compound & symmetry & system & theory & remark & result \\
\hline
β-tin Si & I41/amd & +2% biaxial strain in the (001) plane & LAK & - & lowest q = 0 optical phonon frequency ν_opt (minus sign if imaginary) 109.5 cm⁻¹ \\
NbWCN & Pmma & -1.5% biaxial strain in the (001) plane & r2SCAN & - & theoretical VBM–CBM gap 0.00 eV \\
hexagonal Cu1 Ti1 & P6̄m2 & pressure: 3 GPa & WC & - & density of electronic states g(E) within roughly 0.2 eV on either side of the Fermi level 1.115 states/eV per atom; Fermi-surface average of vF 2.829 10⁵ m/s \\
tetragonal Ba2 O6 Sn1 Ti1 & P4/mmm & +3% uniaxial strain parallel to [110] & r2SCAN & - & theoretical VBM–CBM gap 2.17 eV \\
GaLuO3 & P63/mmc & - & PBE & - & formation energy per atom -2.27 eV atom⁻¹ \\
tetragonal K1 O6 Sc1 Zr2 & P4/mmm & - & SevenNet-l3i5 (machine-learned potential) & - & lowest q = 0 optical phonon frequency ν_opt (minus sign if imaginary) -297.0 cm⁻¹ \\
cubic Ga1 Si1 & F4̄3m & - & LDA+SOC & doubtful: it includes the strain energy of another functional's geometry & energy per atom referenced to the I4̄m2 structure 95.02 meV/atom \\
inverse perovskite Ba3PbO & Pm-3m & -2.4% biaxial strain in the (001) plane & PBEsol & - & crystallographic density Dx 6.791 g cm⁻³; mean nearest-neighbour distance 2.894 Å; distance from lead to the closest atom in its first coordination shell 3.752 Å; maximum first-shell Pb–neighbour separation r_max 3.827 Å; out-of-plane strain ε⊥ for the (001) orientation 1.434 % \\